DFT results

adsorbate-free Si(100) with tilted dimers in a p(2×2) arrangement, band of the rock of CH3 bonded to N (mixed with the antisymmetric deformation of CH3 bonded to N; the highest in wavenumber of 3 such; one mode per cell) at the reacting site after the step SiMe3(NMe2) → SiMe3* + NMe2*, simulation cell of 1.2 nm² by rev-vdW-DF2 (remark: the product may have lower forms) → harmonic wavenumber 1253 cm-1
alpha-quartz SiO2 [P3_221], complex formed by germanium replacing silicon and the oxygen self-interstitial, charge 0, C1 symmetry, local vibrational mode: the only one, an asymmetric O-O-Si stretch, in a phonon gap by RPBE at r2SCAN's lattice (remark: its lab check passed, but had no case like this) → harmonic wavenumber 927 cm-1